AlBiO3 (C2/m, #12) by DFT (PBEsol) -> formation energy per atom -2.16 eV/atom
Mg2CuAlS4 (I-42m, #121) by r2SCAN-L -> formation energy per atom -1.26 eV/atom
Ga5N2PAs2 (R3m, #160) by DFT (PBEsol) -> formation energy per atom -0.16 eV/atom
PtAu4Li4 (I4/mmm, #139) by vdW-DF3-opt2 -> density of states N(E) averaged over approximately E_F ± 0.2 eV 0.245 states/eV per atom
ReW3Se7Te (P3m1) by r2SCAN+D3(BJ) -> formation energy per atom -0.44 eV/atom
Cs2CdSnTeSe3 (Cmm2) by r2SCANh (remark: doubtful: it includes the strain energy of another functional's geometry) -> energy relative to the Cm ordering -0.660 meV per atom
Pb3S2Br2 (C2/m, #12) by DD-PBE0 -> calculated smallest direct gap 1.907 eV
CdAg3 (P6_3/mmc, #194), +1.5% (0001) biaxial strain, out-of-plane dimension fixed by HSE06 hybrid DFT -> density of states N(E) averaged over approximately E_F ± 0.2 eV 0.204 states/eV per atom